First-principles data

glassy TeO2, reaction Te-O + NH3 → Te-NH2 + H-O of one molecule with one Te-O bond, for one 1.95 Å Te–O bond chosen for its low-energy transition state, attacked Te coordinated by 4 O, leaving O by 2 Te, Te–O–Te angle 134° | PBE0-D3(BJ) on r2SCAN+rVV10 geometries (remark: a learned potential made the glass; leaves out any barrier to the bond's final parting) | calculated transition-state band gap at Γ 4.55 eV
amorphous InGaO_x (In/Ga = 1/1), Ga atom (bonded to 5 O; 3.72 Å from the defect) at an O vacancy holding two H (charge +2; as one H on metal and a hydroxyl; the missing O was bonded to 2 In and 2 Ga; nearest metals Ga at 2.0 Å, In at 2.3 Å, Ga at 2.3 Å, In at 3.0 Å and In at 3.3 Å) | DFT-r2SCAN (remark: such values missed their lab check; a learned potential made the glass; the sign means little, as η is near 1) | C_Q(⁷¹Ga) -6.6 MHz | asymmetry ηQ of the quadrupole coupling tensor 0.91
4H-SiC (space group #186), defect pair of a magnesium-on-silicon substitution and a scandium-on-silicon substitution, 4H polytype, charge +1, spin 2, on the hexagonal site of Si and the quasi-cubic site of Si, about Cs symmetry, nucleus: C with 2 Si at 1.82 Å, 1 Mg at 2.09 Å and 1 Sc at 2.16 Å, 3.3 Å from the atom with the most spin | DFT-HSE06 (remark: the ground state is unsure) | smallest-magnitude principal value of the ¹³C hyperfine tensor -3.17 MHz | principal ¹³C hyperfine coupling constant of intermediate magnitude -4.98 MHz | A(¹³C) principal value (largest in magnitude) 32.4 MHz | core-polarization contribution to the ¹³C isotropic hyperfine coupling constant -15.0 MHz
*Ti(CH3)Cl3 + *SiI3 → *Ti(CH3)Cl2 + *SiClI3 on the mixed Si/Ti-terminated Ti5Si3(0001) surface | rev-vdW-DF2 (remark: this method missed its lab check; the program warned about an electronic state; only an estimate, as no saddle converged) | Ea relative to separately adsorbed reactants 1.73 eV
orthorhombic antipolar ZrO2 (space group No. 61, Pbca) containing lanthanum on 6.25% of its cation sites and charge-balancing oxygen vacancies on 1.56% of its O sites, εxx = εyy = -1% referred to the polar phase's (111) plane, this phase's own lowest-energy orientation, one SQS realization, Zr30La2O63 | DFT-PBEsol (remark: not checked against measurements) | calculated energy gap (counting any defect levels) 3.44 eV
O-vacancy defect near the interface between GeO2 and Ge(001), 2.1 Å into the amorphous GeO2 from interface 1, total charge 0, reaction: Ge-Ge + H2O → Ge-OH + H-Ge | r2SCAN+rVV10 + transition-state theory with a kT/h prefactor (remark: one path at one site in one model; r2SCAN's zero-point terms may not suit the hybrids; not checked against measurements) | lg(kf/s⁻¹), ZPE-corrected, at 125 °C -6.1 | lg(kf/s⁻¹), ZPE-corrected, at 400 °C 1.9 | zero-point-corrected log10 of the reverse reaction rate in s⁻¹ at 125 °C 2.7 | zero-point-corrected log10 of the reverse reaction rate in s⁻¹ at 400 °C 7.1
In1 P1, defect pair of antisite phosphorus on the indium sublattice and a selenium-on-phosphorus substitution, charge +1, C3v symmetry, local vibrational mode: the 5th highest of 5, in a phonon gap | DFT-r2SCAN (remark: its lab check passed, but had no case like this) | ν_harm 221 cm-1
bare Cu(111), Cl atom (in AlCl2; bonded to Al, and to Cu of the surface) of the adsorbed product of the step AlCl3 → AlCl2* + Cl*, coverage 1.14 per nm² | r2SCAN ΔSCF on r2SCAN+rVV10 geometries (remark: not checked against measurements; the product may have lower forms) | Cl 2p3/2 BE shift (after adding the work function of the surface without adsorbates, reference: Cl attached to Al in AlCl3 vapor) -3.07 eV | Cl 2p3/2 BE shift, initial-state part (adsorbate-free surface WF added, reference: Cl bonded to Al in gas-phase AlCl3) -0.22 eV | electronic relaxation part of the work-function-corrected chlorine 2p3/2 XPS shift vs. Cl attached to Al in AlCl3 vapour (Φ of the adsorbate-free surface added) -2.85 eV
a-InGaZnO (In:Ga:Zn = 1:1:2), Zn atom (bonded to 4 O; 3.94 Å from the defect) at interstitial H (charge -1; as H on metal; nearest metals Ga at 1.6 Å, In at 2.2 Å, Zn at 2.6 Å, Zn at 2.7 Å and Ga at 3.6 Å) | LAK on r2SCAN geometries (remark: such values missed their lab check; a learned potential made the glass; usually not the lowest form at this charge; includes a lasting rearrangement of the glass) | ⁶⁷Zn quadrupole coupling C_Q (eQV_zz/h) -19.1 MHz
aqueous cleavage of the Si-O bond of Si(C(CH3)3)(CH3)2-OSiH3 (a cluster model of a silylated oxide or low-k film) by water, extra explicit H2O: 3, medium: pure water, mechanism: direct with no adduct | PBE0-D3(BJ)/SMD//B3LYP-D4 (remark: this method missed its lab check; the change with temperature is unreliable) | log10 of the Eyring rate constant per bond (s⁻¹) in pure water at 80 °C -12.1 | log10 of the Eyring rate constant per bond (s⁻¹) in pure water at 160 °C -9.1
rutile MgF2 (space group P42/mnm), Ca on Mg's site | DFT-HSE06 (remark: this charge state isn't settled) | nearest-neighbor Ca-F distance (charge state 0) 2.16 Å | displacement of Ca from the lattice site in charge state 0 0.00 Å
amorphous GaZnO_x (Ga/Zn = 5/1), O atom (of a hydroxyl; neighbours Zn at 1.98 Å (which has 5 O), Ga at 2.11 Å (5 O), Ga at 2.18 Å (5 O); H at 0.969 Å; 0.97 Å from the defect) at interstitial H (charge +1; as a hydroxyl; nearest metals Ga at 2.4 Å, Zn at 2.4 Å, Ga at 2.6 Å, Ga at 3.1 Å and Ga at 3.2 Å), smeared by 1 eV, energy axis anchored to the peak position measured for ZnO | LAK with a full core hole on r2SCAN geometries (remark: such values missed their lab check; a learned potential made the glass) | leading-edge position of the O K-edge XAS at σ_abs = 0.25 Mb 533.65 eV | center of mass of the O K-edge XAS spectrum between 528 and 548 eV 539.53 eV | oxygen K-edge absorption peak energy (1st of 2 peaks) 535.4 eV | energy position of oxygen K-edge XANES peak 2 of 2 542.6 eV
β-Si3N4(0001) with 6.0 NH2 and 6.0 NH per nm², etch step (*N)2(*NH)Si(OH) + HF(g) + H2O(g) → (*N)2SiF(OH)···*NH2 + H2O(g) (HF adding across the Si-N back bond (to *NH), with H2O as the proton's relay), 1.50 nm² cell | RPBE//r2SCAN+rVV10 (remark: not checked against measurements; a proton is already shared or passed in the adsorbed state) | energy of co-adsorption of both molecules prior to reaction (exothermic negative) -0.62 eV
C (space group Fd-3m), S on C's site next to S on C's site, charge -2 | DFT-r2SCAN (remark: such values missed their lab check; one k-point can split like atoms by about 0.3 eV) | mean initial-state C 1s binding energy shift of 2 atoms at 1.4 Å from the defect centre, relative to the pristine crystal -3.92 eV | initial-state C 1s core-level binding energy shift relative to the pristine crystal for an atom 1.8 Å from the defect center -2.04 eV | initial-state C 1s core-level binding energy shift relative to the pristine crystal for an atom 2.3 Å from the defect center -2.14 eV | mean initial-state C 1s binding energy shift of 2 atoms at 2.4 Å from the defect centre, relative to the pristine crystal -2.06 eV | initial-state C 1s core-level binding energy shift relative to the pristine crystal for an atom 2.5 Å from the defect center -1.56 eV | mean initial-state C 1s binding energy shift of 2 atoms at 2.6 Å from the defect centre, relative to the pristine crystal -1.81 eV
hydroxylated (101) face of α-cristobalite SiO2 with 4.9 OH nm⁻² present as single silanols, band of the bend of OH bonded to Si (mixed with the Si-O stretch of OH bonded to Si; the lower in wavenumber of 2 such; 3 modes per cell) at the reacting site before the step O-MoOCl3* + H → O-MoOCl2* + HCl (earlier: MoOCl4 binds at O-H and loses Cl as HCl), cell area 1.6 nm² | DFT-PBEsol (remark: not checked against measurements) | absolute IR intensity A per cell (E-field perpendicular to the surface) 100 km/mol
a-InGaZnO (In:Ga:Zn = 1:2:1), O atom (bonded to 1 In and 3 Ga; 2.96 Å from the defect) at interstitial H (charge -1; as H on metal; nearest metals In at 1.7 Å, Ga at 1.8 Å, Ga at 2.5 Å, Zn at 3.1 Å and Ga at 3.4 Å) | LAK on r2SCAN geometries (remark: such values missed their lab check; a learned potential made the glass; usually not the lowest form at this charge; includes a lasting rearrangement of the glass) | ¹⁷O NMR quadrupolar coupling parameter C_Q -2.13 MHz
Zn replacing Ti at the (131) twin boundary in C54-phase TiSi2, substituting on the most open Ti site, one solute atom per 0.73 nm², with a the shortest axis and c the longest | DFT-r2SCAN (remark: not checked against measurements) | ΔE_seg from a substitutional site in bulk TiSi2 (negative = attractive) -0.67 eV
dissociation of HCHO* into HCO* and H* on N-terminated ε-TaN(10-11) | RPBE//rev-vdW-DF2 (remark: not checked against measurements) | energy change of the surface reaction, each species adsorbed on its own -0.60 eV
bare rutile TiO2(110), F atom (in F4Mo; bonded to Mo, and to Ti of the surface) of reacted MoF6 (split into F4MoO (with O from the slab, on O and Ti) and 2 × F (on Ti)), coverage 0.87 per nm² | r2SCAN ΔSCF on r2SCAN+rVV10 geometries (remark: not checked against measurements; other products may be lower) | F 1s binding energy shift relative to F bonded to Mo in gas-phase MoF6 -2.71 eV | initial-state contribution to the F 1s core-level shift relative to F bonded to Mo in gas-phase MoF6 -1.30 eV | final-state contribution to the F 1s core-level shift relative to F bonded to Mo in gas-phase MoF6 -1.41 eV
fluorinated wurtzite ZnO(0001), with 5.6 bridging F per nm², C atom (in C2H3O2; bonded to 2 O and C) of reacted acetic acid (split into C2H3O2 (on Zn) and H (on F)), at a coverage of 0.92/nm² | r2SCAN ΔSCF on r2SCAN+rVV10 geometries (remark: not checked against measurements; the slab has an unscreened polarization field; other products may be lower; less sure, as electrons probably drifted into a level that the hole pulls down) | C 1s core-level shift with respect to C bound to 2 O and another C in gaseous AcOH -1.36 eV | final-state contribution to the C 1s core-level shift relative to C bonded to 2 O and C in gas-phase AcOH -2.07 eV
dissociation of adsorbed SiH3CH3 into adsorbed SiH2CH3 and H on CH3-precovered Ni/Si-terminated NiSi(111) (5.2 CH3/nm²), surface cell area 1.16 nm² | RPBE//rev-vdW-DF2 (remark: DFT didn't follow the whole path) | reverse activation barrier from the separately adsorbed products 0.52 eV | difference in gas-referenced transition-state energy between the covered and clean surfaces (covered − clean) 0.78 eV
CH3OH* → CH2OH* + H* on Ru(10-15) at a DMPD precoverage of 1.2 nm⁻², 1.69 nm² cell, dmpd: 2,4-dimethylpentadienyl | harmonic transition-state theory on r2SCAN+rVV10//rev-vdW-DF2 (remark: the same calculation in rev-vdW-DF2 missed its lab check on clean surfaces' barriers) | log10 of the rate constant of the forward reaction in s⁻¹ at 200 °C 7.4 | log10 of the rate constant of the forward reaction in s⁻¹ at 300 °C 8.1 | log10 of the rate constant of the forward reaction in s⁻¹ at 400 °C 8.7 | log10 of the backward rate constant in site⁻¹ s⁻¹ at 300 °C and unit coverages 4.6
amorphous In-Ga-Zn oxide (In:Ga:Zn = 2:1:1), O atom (bonded to 3 In at 2.12 to 2.20 Å), defect-free, quenched sample 8 | DFT-r2SCAN (remark: such values missed their lab check; a learned potential made the glass) | ¹⁷O NMR quadrupolar coupling parameter C_Q 4.81 MHz | asymmetry ηQ of the quadrupole coupling tensor 0.71
hexagonal C1 Mo1 (space group #187), osmium interstitial migration | optB86b-vdW on r2SCAN geometries (remark: not checked against measurements) | Em in the (001) plane 1.62 eV | upper bound on the migration barrier for three-dimensional diffusion 3.55 eV | transition-state solution energy of Os, highest saddle, vs. elemental bulk Os 11.16 eV | true interstitial energy above the ground-state configuration on a host lattice site 0.18 eV | interstitial migration energy Em along a path that never takes a substitutional site 1.79 eV
wz-CdSe (P6_3mc) with 1.39% Cl substitution on the Se sublattice, 2.4×10²⁰ cm⁻³, without spin-orbit coupling, r2SCAN+rVV10 cell size and shape kept as before doping, periodically spaced neutral dopants | TASK on r2SCAN geometries (remark: not checked against measurements) | number of free electrons donated by each dopant atom 1
oxidation of the Si–Ge bond in the SiGe cluster model Si(GeH3)2(OH)-GeH3 by H2SO5 in aqueous solution, +3 explicit H2O, [preassociated etchant] = 1 M, stepwise oxidation | r2SCAN-D4/SMD//B3LYP-D4 (remark: this method missed its lab check; in ωB97M-V/SMD it lies below a neighboring minimum, so is no barrier from that side) | ΔG‡(TS1) relative to separated reactants (Si–O formation + 2 H transfers, 25 °C) 64.9 kJ mol⁻¹
pristine Al(111), surface Al atom (bonded to 6 Al, and to N of the adsorbate; 0.6 Å above the adsorbate-free surface's top heavy atom; one of 2 alike) beside intact adsorbed Ti(NMe2)4, at a coverage of 0.91/nm² | r2SCAN ΔSCF on r2SCAN+rVV10 geometries (remark: its lab check passed, but had no case like this; partly dissociated, with a bond stretched by over 18%) | Al 2p3/2 BE (vs. EF, one-point calibration to experiment) 72.92 eV | ΔBE(Al 2p3/2) vs. the substrate peak 0.27 eV | Al 2p3/2 core-level shift excluding final-state screening, relative to the same line of the substrate 0.21 eV | core-hole screening contribution to the Al 2p3/2 BE shift relative to the substrate signal 0.06 eV
Ru solute at the bcc Mo Σ7 (321)[-111] STGB, Mo-site substitution, solute areal density 5.38 nm⁻² | PBEsol + Landauer transport (remark: the same calculation in r2SCAN missed its lab check on pure metals' clean boundaries; the solute changed the boundary's structure; may not be converged) | added area-specific resistance vs. the undoped boundary 0.126 fΩ m² | resistance-area product 0.865 fΩ m² | ⟨R⟩, average electron reflection probability 51.6 % | Landauer conductance per unit area 0.5963 ×10¹⁵ S/m²
a-InGaZnO (In:Ga:Zn = 2:3:1), Ga atom (bonded to 5 O; 2.58 Å from the defect) at interstitial H (charge +1; as a hydroxyl; nearest metals Ga at 2.6 Å, Ga at 2.6 Å, In at 2.7 Å, Zn at 2.8 Å and Ga at 2.8 Å) | HSE06 on r2SCAN geometries (remark: such values missed their lab check; a learned potential made the glass; includes a lasting rearrangement of the glass; the sign means little, as η is near 1) | C_Q(⁷¹Ga) -23.2 MHz
non-crystalline InGaZnO4 formed by cooling at 3 kelvin per picosecond, O atom (bonded to 2 In and 1 Ga; 3.80 Å from the defect) at an O vacancy (charge +2; the missing O was bonded to 1 Ga and 2 Zn; nearest metals Zn at 2.2 Å, Ga at 2.7 Å, Zn at 2.8 Å, Zn at 3.0 Å and Ga at 3.5 Å) | DFT-r2SCAN (remark: not checked against measurements; a learned potential made the glass; includes a lasting rearrangement of the glass; without the cell's charged background, about 0.2 eV higher per unit of positive charge; with the core hole its sign may differ) | initial-state oxygen 1s core-electron binding energy minus its mean value in the film without defects -0.22 eV | O 1s binding energy shift without final-state effects, relative to the same atom in the absence of the defect -0.04 eV
fluorine-terminated m-HfO2(-111) with a F surface density of 18.3 nm⁻², reaction Hf(tfac)4* → Hf vacancy + Hf(tfac)4(g) (tfac = trifluoroacetylacetonate) at a top Hf atom (originally bonded to 6 F; already out on the surface, 6.3 Å from its lattice site), rebuilt surface, 1.31 nm² simulation cell | r2SCAN+rVV10 (remark: not checked against measurements; crowded by its periodic images; includes a rearrangement of the surface; the surface has many rebuilt forms, and lower ones may exist; the surface is metastable, as it has a lower form) | etch product desorption energy 3.45 eV
short-circuited TiN(111)/wz-Al0.67Sc0.33N(0001)/TiN(111) heterostructure with each electrode terminated by its Ti plane, 8 cation planes thick, ordered alloy with zigzag chains of the rarer cation, rock-salt TiN strained to fit the film, abrupt single-domain model, with 1 N removed and 1 O added for each outermost cation at its top interface, polarized away from the top interface | LDA on r2SCAN+rVV10 geometries (remark: not checked against measurements; the electrode is strained by up to 5.6%) | out-of-plane E-field in the film (negative if depolarizing) 3.6 MV/cm